Simulation summary

Within PBEsol, a (010)-oriented surface of W5Mo [Cmmm] (4.5 Å film) is found to have a WF of 4.65 eV.

The (11-20) surface of NaSmS2 [R-3m] (4.0 Å film) was studied in LDA, where its WF equals 4.62 eV.

A (100)-oriented surface of CrB-type yttrium monosilicide (8.6 Å film) was studied in PBE, where its WF equals 3.69 eV.

The (100) surface of CaBeZnGe2 [P4/nmm] (8.1 Å film) was studied in PBE, where its WF equals 3.94 eV.

The (0001) surface of hcp Cd [P63/mmc] (15.9 Å film) was studied in PBEsol (remark: doubtful: the k-mesh, or the interpolation on it, may be too coarse), where its WF equals 4.03 eV. Measurements on Cd (hcp (A3), P63/mmc) find a work function of 3.92 eV (thermionic).

A (0001)-oriented surface of BaSn3 [P63/mmc] (8.1 Å film) was studied in PBEsol, where its WF equals 3.56 eV.

Within PBEsol, the (10-10) surface of L11 NiCu [R-3m] (5.7 Å film) is found to have a WF of 4.92 eV.

A (11-20)-oriented surface of ZrWC2 [P-6m2] (9.1 Å film) was studied in AM05, where its WF equals 2.91 eV.

Within PBEsol, a (001)-oriented surface of CoNi [Pmmn] (17.1 Å film) is found to have a WF of 4.33 eV.

The (11-20) surface of Ti [P6/mmm] (6.9 Å film) was studied in LDA, where its WF equals 4.36 eV. In experiments on Ti (P63/mmc), the work function is 4.3 eV (approximate value).

A (10-10) film of MoP (about 8 Å thick, with C for the outermost P) was studied in LDA, where its WF equals 4.55 eV.

A film, in (110) orientation, of cobalt disilicide (about 9 Å thick, with W for the outermost Si) was studied in r2SCAN (remark: doubtful), where its WF equals 5.08 eV.

Within PBE+D3, a (001)-oriented surface of rock-salt carborundum [Fm-3m] (4.1 Å film) is found to have a WF of 4.56 eV. In the lab, SiC (phase not stated) shows a work function of 4.4 eV.

A film, in (100) orientation, of palladium monosilicide (about 11 Å thick) was studied in r2SCAN, where its WF equals 4.92 eV.

The (010) surface of Co4SiGe3 [Cm] (9.1 Å film) was studied in r2SCAN, where its WF equals 4.92 eV.

A (001) film of Cu (about 11 Å thick, with Pd for the outermost Cu) was studied in PBE, where its WF equals 5.13 eV.

Within PBE, a (010)-oriented surface of Fe3CoPdNi [Amm2] (3.7 Å film) is found to have a WF of 4.59 eV.

A (010)-oriented surface of HfTi2N3 [Immm] (4.4 Å film) was studied in PBE, where its WF equals 2.66 eV.

Within LDA, the (11-20) surface of CdMnTe2 [P-3m1] (8.1 Å film) is found to have a WF of 5.06 eV.

Within r2SCAN, a B_P center in a sheet of Ti2Te2P (25% B) is found to have a WF of 5.10 eV.

A (100)-oriented surface of Hf4CN2 [I4/mmm] (11.2 Å film) was studied in LDA, where its WF equals 3.23 eV.

Within PBEsol, a (110)-oriented surface of tungsten digermanide [I4/mmm] (14.0 Å film) is found to have a WF of 4.47 eV.

A (100)-oriented surface of TiIrO4 [I-4m2] (3.9 Å film) was studied in PBE, where its WF equals 6.17 eV.

A (110)-oriented surface of B2 SrCd (8.4 Å film) was studied in PBEsol, where its WF equals 2.88 eV.

A (100)-oriented surface of FeB-type hafnium monosilicide [Pnma] (13.8 Å film) was studied in PBEsol, where its WF equals 2.90 eV.

The (110) surface of W2Mo [Cmme] (6.4 Å film) was studied in PBE, where its WF equals 4.27 eV.

Within PBE, a (001)-oriented surface of SnSTe [F-43m] (11.3 Å film) is found to have a WF of 5.15 eV.

Within PBE, a (11-20)-oriented surface of CoPd [R-3m] (5.4 Å film) is found to have a WF of 4.53 eV.

Within PBE, a (001)-oriented surface of rock-salt nickel monohydride (9.2 Å film) is found to have a WF of 4.63 eV.

Within PBE, the (110) surface of GeNiSi [F-43m] (5.9 Å film) is found to have a WF of 4.63 eV.

Within PBEsol, a (100) film of TiSi2 (about 7 Å thick) is found to have a WF of 3.99 eV.

Within LDA, a neutral Cr vacancy in a sheet of GeCrTe3 (30-atom cell) is found to have a WF of 5.25 eV.